DFT results

Crystal; Symmetry; Case; Method; Remark; Result
amorphous InGaZnO4 of low density (5.53 g/cm³); -; "In atom (with a share of the trapped electrons; neighbours O at 2.11, 2.13, 2.38 and 2.56 Å; nearest metal In at 2.81 Å; 1.45 Å from the defect) at an O vacancy with one H 2.2 Å away (charge -1; as H on metal; the missing O was bonded to 2 In and 1 Ga; the metals nearest to the vacant site are In at 1.4 Å, In at 1.9 Å, Ga at 2.9 Å, Zn at 3.0 Å and Ga at 3.1 Å)"; LAK ΔSCF on r2SCAN geometries; "not checked against measurements; a learned potential made the glass; it may ionize in a larger cell; metals trap two of the electrons, and in HSE06 such forms are almost never as stable as charge +1; without the cell's charged background, about 0.2 eV higher per unit of positive charge"; core-level In 3d binding-energy shift (relative to its element's mean in the defect-free film) -0.60 eV
Si dangling bond with C, C, N back bonds plus an extra S, near the interface of nitrided SiO2 and 4H-SiC(11-20); -; 0.7 Å deep in the 4H-SiC, measured from interface 2; DFT-HSE06; "one site in one model; shallow levels aren't counted; a lower structure may be missing"; "stable charge with the Fermi level at the VBM of 4H-SiC 0.00 e; stable charge with the Fermi level at the CBM of 4H-SiC -1 e"
otherwise clean GaN(10-10); -; "reaction NH3(g) + C2H5* → NH2* + C2H6(g) (exchange with a surface group; the molecule's H atom bonds to the surface group's C atom, and the rest of the molecule stays on the surface) at a surface Ga atom, a neighbouring N bears H, 1.32 nm² cell"; r2SCAN+rVV10; -; "zero-point correction to the activation barrier (from the adsorbed state) -0.15 eV; zero-point correction to the transition-state energy (relative to the separated reactants) -0.02 eV; zero-point correction to the adsorption energy before reaction 0.13 eV; zero-point correction to the reaction energy (from the separated reactants to the separated products) 0.06 eV"
F-modified monoclinic HfO2(001) carrying 7.6 bridging F per nm², after each of 2.8 O per nm² was replaced by 2 F; -; reaction O(surface) + F2(g) → 2 F(surface) + 1/2 O2(g), 1.05 nm² supercell; r2SCAN+rVV10; "not checked against measurements; a rebuilt layer, which a real surface needn't reach; the starting surface has a lower form"; mean reaction energy (from zero up to this coverage) -5.04 eV
the reaction Rh(hfac)(CO)2(g) + 1/2 N2H4(g) → Rh(s) + 2 CF3CHO(g) + HCN(g) + 2 CO(g); -; hfac: hexafluoroacetylacetonate; rev-vdW-DF2; this method missed its lab check, putting depositions too far uphill; "electronic reaction energy 3.27 eV; reaction free energy with each gas at 1 bar (200 °C) 0.13 eV; reaction free energy with each gas at 1 bar (300 °C) -0.46 eV; reaction free energy with each gas at 1 bar (400 °C) -1.03 eV"
surface-hydroxylated α-Al2O3(0001) with bridge-bonded OH at an areal density of 15.3 nm⁻²; -; "band of the bend of OH bonded to two Al and Hf (the higher in wavenumber of 2 such; 2 modes per cell) at the reacting site after the step O-H* + HfBr4 → O-HfBr3* + HBr, 1.4 nm² surface cell"; DFT-PBEsol; "not checked against measurements; the product may have lower forms; rough, from few k-points"; infrared intensity (per cell, summed over both in-plane directions) 260 km/mol
Zr at the coincidence interface of Cu(111) with Al-terminated α-Al2O3(0001); -; most stable interstitial site, one solute atom per 0.72 nm², matched at 13:4 surface cells, rotated by 13.9°, Al2O3 strained by -4.2% and -4.2%; DFT-r2SCAN; "not checked against measurements; an idealized interface, with no sites tried inside the Al2O3; the cell's two interfaces act on each other across the thin layer"; segregation energy from a substitutional site in bulk Cu (negative if bound) -1.36 eV
hexagonal La2O3; P-3m1; N on O's site next to Si on La's site, charge +1, spin 1/2, on the O site with 6 La at a mean 2.73 Å, about Cs symmetry, nucleus: O with 1 Si at 1.65 Å and 3 La at 2.67 to 2.82 Å, 3.15 Å from the atom with the most spin, mean of 2 alike; DFT-HSE06; this charge is never the stable one; "isotropic ¹⁷O hyperfine coupling a -4.63 MHz; axial ¹⁷O hyperfine coupling b (A∥ = a + 2b) -2.50 MHz; quadrupole coupling eQVzz/h of ¹⁷O -3.15 MHz; field-gradient asymmetry η 0.16; net spin on the atom (in its Voronoi cell) 0.016 electrons; net s spin on the atom (in its PAW sphere) 0.001 electrons"
indium zinc oxide (amorphous, 1 In per 5 Zn); -; "Zn atom (neighbours O at 1.90, 1.97, 2.01 and 2.15 Å; nearest metal Zn at 2.70 Å; 2.72 Å from the defect) at an O vacancy (charge +2; the missing O was bonded to 4 Zn; nearest metals Zn at 1.7 Å, Zn at 2.4 Å, Zn at 2.7 Å, Zn at 2.9 Å and In at 3.1 Å)"; DFT-r2SCAN; "not checked against measurements; a learned potential made the glass; includes a lasting rearrangement of the glass; without the cell's charged background, about 0.2 eV higher per unit of positive charge; with the core hole its sign may differ"; "initial-state Zn 1s binding-energy shift (relative to its element's mean in the defect-free film) 0.76 eV; initial-state Zn 1s binding-energy shift (relative to the same atom without the defect) 0.69 eV"
gas-phase silyl group transfer between NbI5 and SiHCl3 producing Nb(SiCl3)I4 and HI; -; -; PBE0-D3(BJ)//ωB97X-D3(BJ); not checked against measurements; reaction enthalpy at 298 K 78.6 kJ/mol
ZrSiO4; I41/amd; Bi on Si's site; r2SCAN with HSE06 band edges; this method missed its lab check on levels; "zero phonon line (electron capture at charge 0) 3.63 eV; relaxation energy (electron capture at charge 0) 0.96 eV; mean phonon energy (electron capture at charge 0) 73 meV; lower bound on the Huang Rhys factor (electron capture at charge 0) 13.1; classical barrier to nonradiative capture (electron capture at charge 0) 1.87 eV; emission width at 300 K (electron capture at charge 0) 0.66 eV"
amorphous multicomponent oxide with In, Ga and Zn cations in a mole ratio of 1:2:1; -; "O atom (of a hydroxyl; neighbours Ga at 1.87 Å (which has 4 O), Zn at 2.02 Å (4 O); H at 0.970 Å; 0.97 Å from the defect) at interstitial H (charge +1; as a hydroxyl; nearest metals Ga at 2.5 Å, Zn at 2.5 Å, Zn at 2.6 Å, In at 2.8 Å and Ga at 3.0 Å), smeared by 1 eV, energy axis anchored to the peak position measured for ZnO"; LAK with a full core hole on r2SCAN geometries; "such values missed their lab check; a learned potential made the glass"; "onset of the O K-edge absorption (where the cross-section reaches 0.25 Mb) 533.73 eV; centroid of the O K-edge absorption (over 528 to 548 eV) 539.50 eV; peak energy of the O K-edge absorption (1st of 2 peaks) 536.2 eV; peak energy of the O K-edge absorption (2nd of 2 peaks) 539.1 eV"